transition-state theory on ωB97M-V//r2SCAN+rVV10 with a CCSD(T) cluster correction predicts that the etch step (*O)2Si(OH)2 + HF(g) → (*O)2SiF(OH) + H2O(g) (HF replacing OH) on amorphous SiO2 surface bearing 4.1 OH per square nanometre (Si site, starting Si-O bonds (Å): 1.60, 1.63, 1.64, 1.64, cell 1.45 nm²) (remark: r2SCAN+rVV10 missed its lab check on barriers; one patch of a glass that a learned potential made; one site of one small amorphous model; the surface is metastable, as it has a lower form) has a log10 of the rate constant of crossing the barrier in s⁻¹ (from the adsorbed state, 25 °C) of -7.0, a log10 of the rate constant of crossing the barrier in s⁻¹ (from the adsorbed state, 250 °C) of 1.2 and a log10 of the rate constant of crossing the barrier in s⁻¹ (from the adsorbed state, 600 °C) of 5.5.